| crystal | system | theory | remark | minimum removal energy over the sites sampled, any ligands coming from the surface [eV] |
|---|---|---|---|---|
| initially clean, unterminated 4H-SiC(11-20) after adsorbing 7.5 nm⁻² of O | removal of one surface atom as Si(g), surface unit cell of 1.07 nm² | rev-vdW-DF2//r2SCAN+rVV10 | not checked against measurements; a rebuilt layer, which a real surface needn't reach; an upper bound | 8.98 |
| H-covered Ag(111) at a coverage of 6.9 H atoms/nm², starting from the clean surface | removal of one surface atom as AgH(g), surface unit cell of 0.86 nm² | RPBE//r2SCAN+rVV10 | not checked against measurements; an upper bound | 1.80 |
| Ge(100)-(2×1) slab with one H per dimer atom, after 4.7 HCl molecules per nm² are adsorbed | removal of one surface atom as GeCl2(g), surface unit cell of 1.28 nm² | rev-vdW-DF2//r2SCAN+rVV10 | not checked against measurements; a rebuilt layer, which a real surface needn't reach; an upper bound | 0.76 |
| Cl-substituted α-Al2O3(1-102) (initially bare, 1.6 O replaced per nm², 2 Cl per replaced O) | removal of one surface atom as AlCl3(g), surface unit cell of 1.22 nm² | HSE06//r2SCAN+rVV10 | not checked against measurements; a rebuilt layer, which a real surface needn't reach; an upper bound | 3.54 |
| F-adsorbed GaAs(110) (θ = 22.2 F/nm², initially adsorbate-free surface) | removal of one surface atom as GaF(g), surface unit cell of 1.35 nm² | HSE06//r2SCAN+rVV10 | not checked against measurements; a rebuilt layer, which a real surface needn't reach; an upper bound | 1.99 |
| initially bare Ir(100), after adsorbing 20.4 O per nm² | removal of one surface atom as IrO3(g), 1.18 nm² cell | rev-vdW-DF2//r2SCAN+rVV10 | not checked against measurements; a rebuilt layer, which a real surface needn't reach; an upper bound; r2SCAN+rVV10's magnetism here may be an artefact; this coverage is unstable against its neighbours, or a lower structure was missed | 4.48 |
| Cl-covered Rh(100) at a coverage of 3.5 Cl atoms/nm², starting from the clean surface | removal of one surface atom as Rh(g), surface unit cell of 1.15 nm² | r2SCAN+rVV10 | not checked against measurements; an upper bound; its electronic state is in doubt | 6.23 |
| Si(100)-(2×1) passivated with one Br per dimer atom, in which 3.4 Br/nm² have been swapped for F | removal of one surface atom as SiF2(g), surface unit cell of 1.18 nm² | r2SCAN+rVV10 | not checked against measurements; an upper bound | 4.96 |